DFT results

Task: estimate the DFT (PBEsol) result for Li4HCl3 (Pm-3m).
Answer: heat of formation -1.45 eV/atom

Q: What does DFT (PBEsol) give for B1 ZrC ((001) plane strained biaxially by +3%)?
A: The ρ is 6.428 g/cc, the mean nearest-neighbour distance is 2.306 Å, the shortest C–neighbor distance in the first coordination shell is 2.306 Å, the first-shell C bond distance (max.) is 2.405 Å and the ε⊥ (normal to the (001) plane) is -1.206 %.
Measurements on unstrained ZrC (cubic, Fm-3m) find a density of 6.73 g/cm³ (293 K).

Q: What does rigid-ion Morse (force field) give for ordered Mg0.5Zn0.5O (P4/mmm) ((001) plane strained biaxially by -1.2%)?
A: The volume is 9.2 A^3/atom.

Task: estimate the DFT (PBE) result for TaZn2 (Fd-3m).
Answer: calculated band-gap energy 0.00 eV